Computed values

| crystal | space group | system | functional | remark | result |
|---|---|---|---|---|---|
| KCu4Sb2 | R-3m | - | r2SCAN | - | a (hexagonal axes) 4.264 Å; c-axis length of the hexagonal unit cell 27.526 Å |
| amorphous mixed oxide of indium, gallium and zinc in the atomic proportions 1:1:4 | - | Zn atom (bonded to 4 O; 1.92 Å from the defect) at an O vacancy (charge +2; the missing O was bonded to 1 In and 3 Zn; nearest metals Zn at 1.9 Å, Zn at 2.1 Å, In at 2.2 Å, Zn at 2.5 Å and Zn at 3.6 Å) | r2SCAN | not checked against measurements; a learned potential made the glass; without the cell's charged background, about 0.2 eV higher per unit of positive charge; with the core hole its sign may differ | initial-state Zn 1s binding energy relative to the average for zinc in the defect-free film 0.45 eV; initial-state ΔBE(Zn 1s) vs. the same atom without the defect 0.65 eV |
| surface decomposition of COH* to CO* + H* on the Si termination of Mo3Si(110) | - | - | harmonic transition-state theory on rev-vdW-DF2 | this method missed its lab check on barriers | log10 k_fwd (s⁻¹) at 200 °C 9.9; log10 k_fwd (s⁻¹) at 300 °C 10.4; log10 k_fwd (s⁻¹) at 400 °C 10.8; common logarithm of the rate constant of the back reaction in s⁻¹ per site, at 300 °C and unit coverages 0.3 |
| gas-phase reaction BH3 + H2S → BH2(SH) + H2 | - | - | transition-state theory on ωB97M-V//PBE0-D3(BJ) | not checked against measurements; the barrier from the reactants' complex may be much higher | lg(k′/s⁻¹) at 200 °C and 100 Pa coreactant partial pressure, pseudo-first-order 1.4; lg(k′/s⁻¹) at 300 °C and 100 Pa coreactant partial pressure, pseudo-first-order 1.7; lg(k′/s⁻¹) at 400 °C and 100 Pa coreactant partial pressure, pseudo-first-order 2.0 |
| ionizing electron–CF3CH2CH3 collision yielding a rearranged CF3CH2 cation, neutral CH3 and 2 free electrons in the gas phase | - | parent molecule: 1,1,1-trifluoropropane | ωB97M-V//ωB97X-D3(BJ) | - | 0 K thermochemical threshold energy 12.87 eV |
| a single Ru adatom on one layer of pseudomorphic Ag on Pt(111) | - | - | PBEsol | not checked against measurements; the added element's arrangement is assumed | lowest hopping diffusion barrier 0.060 eV |
| a-SiO2 with a surface OH coverage of 4.1 per nm² | - | reaction O-[C3H9Si]* + SiH(NMe2)3 → O-SiH(NMe2)2* + [C3H9Si]NMe2 (SiH(NMe2)3 = tris(dimethylamino)silane) at a full inhibitor layer of (dimethylamino)trimethylsilane (bound by SiMe3(NMe2) + H* → SiC3H9* + C2H7N; 2.8 per nm²), 1.45 nm² cell, gas at 10 Pa | transition-state theory on optB88-vdW//r²SCAN+rVV10 | not checked against measurements; one patch of a glass that a learned potential made; the slab has a lower form; with estimated vibrations | decadic logarithm of the rate coefficient in s⁻¹ for reaction out of the adsorbed state at 250 °C -16.2 |
| gaseous Mo(NtBu)Br2⁻ | - | quartet, anion of: dibromo(tert-butylimido)molybdenum | ωB97X-D3(BJ) | a ground state's spin is unsure | zero-point energy correction 3.468 eV |
| the aqueous cleavage of the Ga-O bond of Ga(OH)F(H2O)-OGa(OH)2(H2O) (a cluster model of Ga2O3) by HF | - | 3 further explicit waters, etchant at 1 mol/L, a path on which the metal first binds the new group | ωB97M-V/C-PCM//B3LYP-D4 | this method missed its lab check; the change with temperature is unreliable; the metal has fewer neighbors than in many solids, so may react far more easily than its film; the metal may hold too few waters; ωB97M-V's barriers on metals are below measured ones; forms with a further bridge, which can be much lower, were left out | log10 of the Eyring rate constant per bond (s⁻¹) at 80 °C and 1 M etchant 6.6 |
| Nd-substituted m-phase ZrO2 (P21/c) with a Nd cation fraction of 12.5% and a compensating O-vacancy fraction of 3.12% | - | stress-free, one quasi-random Zr28Nd4O62 cell | r2SCAN | not checked against measurements | shortest axis of the pseudocubic unit cell 5.216 Å; intermediate-length cell edge in the pseudocubic setting 5.268 Å; long-axis lattice parameter of the pseudocubic cell 5.372 Å |
| the reaction CHCHCHCH(C)O* → CHCCHCH(C)O* + H* on Mo(111) | - | - | r²SCAN+rVV10//rev-vdW-DF2 | the same calculation in rev-vdW-DF2 missed its lab check | activation energy (E_a) relative to the adsorbed reactant state 0.89 eV |
| bare (001)-oriented monoclinic HfO2 surface | - | ordered monolayer of the sulfonic acid C4H10O3S (R-SO3H → RSO3* + H*, R = butyl, H* on a surface anion) | optB88-vdW on rev-vdW-DF2 geometries | not checked against measurements; a small difference, which magnifies errors; at one density or more, includes a rearrangement of the surface | ΔE_rxn per additional molecule for a coverage change from 2.53 to 3.79 nm⁻² (exothermic if negative) -3.1 eV |
| decomposition of surface-bound BN to B* and N* on Si-terminated C54 TiSi2 (111) | - | - | harmonic transition-state theory on r²SCAN+rVV10//rev-vdW-DF2 | the same calculation in rev-vdW-DF2 missed its lab check on barriers; the surface itself rearranges; the barrier may be too low, as DFT didn't follow the whole path | log10 k_fwd (s⁻¹) at 200 °C -1.8; log10 k_fwd (s⁻¹) at 300 °C 0.8; log10 k_fwd (s⁻¹) at 400 °C 2.7; common logarithm of the rate constant of the back reaction in s⁻¹ per site, at 300 °C and unit coverages -0.1 |
| Mg in hcp Ru at the symmetric tilt grain boundary with boundary plane (11-21) and rotation axis [1-100] | - | one solute atom per 0.84 nm² | r2SCAN | not checked against measurements; the host has moments that may be an artifact | free-surface segregation energy, ΔE_seg^FS, relative to substitutional solute in bulk Ru, for the lowest-energy site on either fracture surface (negative = segregation favored) -2.31 eV |
| Ta–Pt pair (neutral atoms, isolated) | - | lowest electronic state found, classical scattering by the repulsive part of the potential, by centre-of-mass energy | scalar-relativistic r²SCAN | not checked against measurements | transport cross-section σ_tr at E = 100 eV 5.19 Å²; transport cross-section σ_tr at E = 300 eV 3.56 Å²; transport cross-section σ_tr at E = 1000 eV 2.17 Å²; transport cross-section σ_tr at E = 3000 eV 1.29 Å² |
| initially bare diamond(100), with symmetric dimers (2×1), after adsorbing 15.8 O per nm² | - | reaction 1/2 O2(g) → O(surface), 1.01 nm² cell | r²SCAN+rVV10 | this method missed its lab check on metals; a rebuilt layer, which a real surface needn't reach; r2SCAN+rVV10's magnetism here may be an artefact | mean ΔE_rxn from zero up to this coverage -3.01 eV; incremental reaction energy, averaged from 7.9 per nm² up to this coverage -3.16 eV |
| 4H-SiC | P63mc | point defect Zn_{Si}, 4H polytype, charge -1, spin 1/2, on the hexagonal site of Si, about Cs symmetry, nucleus: Zn with 4 C at 2.00 to 2.17 Å, part of the defect, 2.17 Å from the atom with the most spin | PBEsol on HSE06 geometries | a mean over unlike nuclei or directions | C_Q(⁶⁷Zn) 39.1 MHz; net spin within the atom's Voronoi cell 0.078 electrons |
| low-density non-crystalline InGaZnO4 (mass density 5.24 g/cm³) | - | O atom (neighbours Ga at 1.90 Å (which has 4 O), Ga at 1.90 Å (5 O), Zn at 2.03 Å (5 O), Zn at 2.23 Å (4 O); 3.82 Å from the defect) at an O vacancy holding two H (charge 0; as two H on metals; the missing O was bonded to 2 In and 2 Zn; nearest metals In at 1.9 Å, In at 2.2 Å, Zn at 2.3 Å, Zn at 2.3 Å and Ga at 3.4 Å) | r2SCAN | not checked against measurements; a learned potential made the glass; with the core hole its sign may differ | initial-state O 1s binding energy relative to the average for oxygen in the defect-free film 0.35 eV; initial-state ΔBE(O 1s) vs. the same atom without the defect -0.35 eV |
| exchange reaction ZrCl4(g) + AlH3(g) → ZrHCl3(g) + AlH2Cl(g) | - | - | CCSD(T)//ωB97X-D3(BJ) | not checked against measurements | ΔH_r(T = 298 K) 37.7 kJ/mol |
| non-crystalline SiCN hydrogenated to 21 at.% H (cell formula Si46N32C26H28) | - | one Ar atom, at one cell's bottleneck, in a ring of 6 Si, 3 C and 3 N atoms, centred 0.64 Å from the nearest atom of the undisturbed glass, closest contact Ar to H 2.30 Å | r²SCAN on r²SCAN+rVV10 geometries | not checked against measurements; the glass is a bond-switching model; bonds of the glass change | activation energy for permeation, from the gas phase to the top of the easiest path through the glass 4.54 eV; diffusion activation energy E_D (maximum along the most favourable pathway through the glass, measured from the most stable site) 4.55 eV |
| gaseous SiHCl3 | - | name: trichlorosilane (TCS) | ωB97M-V//ωB97X-D3(BJ) | - | chlorine 3p content of the orbital vacated by vertical electron removal 100 %; RMS radius of the vertically ionized orbital 2.2 Å |
| interstitial O in amorphous In-Ga-Zn oxide (In:Ga:Zn = 2:1:2) | - | at a site where it rests at charge 0 as a peroxide ion, with O bonded to Ga at 1.98 Å, In at 2.24 Å, and O bonded to Zn at 1.95 Å, Zn at 1.99 Å | r2SCAN | a learned potential made the glass; not checked against measurements, and a related check on crystals missed; one site in one model | (0/−2) charge transition level above the VBM 0.43 eV |
| Ga2O3 (amorphous) | - | Ga atom (bonded to 5 O at 1.87 to 2.08 Å), defect-free, quenched sample 1 | HSE06 on r²SCAN geometries | such values missed their lab check; a learned potential made the glass | quadrupole interaction constant C_Q of the ⁷¹Ga nucleus 7.7 MHz |
| pseudomorphic Zn film on W(100) | - | 3 monolayers | r²SCAN+rVV10 | the slab's magnetism may be an artefact | work function 3.80 eV; shortest bond from the contact layer to a substrate W atom 2.69 Å; Bader partial charge per atom in the first layer -0.07 e; abs(μ_spin) per atom (Hirshfeld, top layer) 0.00 μ_B |
| clean W(110) | - | reaction Mo(cht)(CO)3 → Mo(cht)(CO)2* + CO* (Mo(cht)(CO)3 = tricarbonyl(cycloheptatriene)molybdenum) at a full inhibitor layer of 3-hexyne (bound by hexyne → C6H9* + ½ H2; 3.4 per nm²), 1.48 nm² cell, gas at 10 Pa | transition-state theory on optB88-vdW//r²SCAN+rVV10 | not checked against measurements; an unconfirmed saddle; with estimated vibrations | activation energy of the reaction from the adsorbed state, from the local Arrhenius slope at 250 °C 1.62 eV; decadic logarithm of the rate coefficient in s⁻¹ for reaction out of the adsorbed state at 250 °C -5.9; log10 of the forward rate per site in s⁻¹ at 250 °C, ignoring the reverse reaction -13.6 |
| atomic Br adsorbed on Mo/N-terminated β-Mo2N(001) | - | - | RPBE//rev-vdW-DF2 | the same calculation in rev-vdW-DF2 missed its lab check | adsorbate binding energy (negative = attractive) -3.29 eV; formation energy referenced to gas-phase HBr and H2 -1.70 eV |
| Ni/Si-terminated L12 Ni3Si(100) with a flat, clean surface | - | primitive surface cell | LAK + Boltzmann transport | the same calculation in r2SCAN missed its lab check on pure metals | diffuse scattering fraction 1 - p (0 for specular scattering) 0.017; resistivity size-effect coefficient per surface, Δρ × t, thick-film limit 0.52 μΩ cm nm; complement of the specularity parameter, 1 - p, before structural relaxation (0 for specular scattering) 0.005; thickness-normalised excess resistivity Δρ·d for one surface of a thick film, 100% diffuse scattering 30.33 μΩ cm nm |
| a-Al2O3 with a surface OH coverage of 7.2 per nm² | - | MoO2Cl2 adsorbed on a full inhibitor layer of hexamethyldisilazane (bound by SiMe3(NHSiMe3) + H* → SiC3H9* + SiC3H11N; 2.7 per nm²), less one molecule per cell,, 1.11 nm² cell, gas at 10 Pa | transition-state theory on HSE06-D3(BJ)//r²SCAN+rVV10 | not checked against measurements; one patch of a glass that a learned potential made; the slab has a lower form; with estimated vibrations | log10 of the equilibrium fractional coverage by the intact molecule at 400 °C, ignoring reactions -4.3 |
| MgO | Fm-3m | point defect As_{O} | r2SCAN | - | d_NN(As–O) at q = +5 1.76 Å; off-centre displacement of the As atom at charge +5 1.39 Å; d_NN(As–O) at q = +4 1.79 Å; off-centre displacement of the As atom at charge +4 1.48 Å; d_NN(As–O) at q = +3 1.86 Å; off-centre displacement of the As atom at charge +3 1.41 Å |
| amorphous mixed oxide of indium, gallium and zinc in the atomic proportions 3:1:1 | - | O atom (bonded to 3 In; 2.37 Å from the defect) at interstitial H (charge +1; as a hydroxyl; nearest metals In at 2.5 Å, In at 2.8 Å, In at 2.9 Å, In at 3.1 Å and In at 3.1 Å) | r2SCAN | not checked against measurements; a learned potential made the glass; without the cell's charged background, about 0.2 eV higher per unit of positive charge; with the core hole its sign may differ | initial-state O 1s binding energy relative to the average for oxygen in the defect-free film 0.46 eV; initial-state ΔBE(O 1s) vs. the same atom without the defect 0.31 eV |
| bare NiSi (010) substrate (Pnma axes, b < a, c) | - | intact adsorbed HNMe2, coverage 0.89 per nm² | r²SCAN on r²SCAN+rVV10 geometries | the thin slab distorts; the surface is metastable, as it has a lower form | WF after adsorption 3.71 eV |
| gas-phase reaction Co(SiCl3)(CO)4 → Co(SiCl3)(CO)3 + CO | - | - | PBE0-D3(BJ) | - | Co-L bond length in the reactant (L = leaving ligand, bound through C) 1.780 Å; Wiberg-Mayer bond order to the leaving group (total) 0.67; relaxed force constant of the bond that breaks 281 N/m; q_Bader(LG), reactant (LG = leaving group) -0.07 e; D_e (frozen fragment geometries) 210 kJ/mol |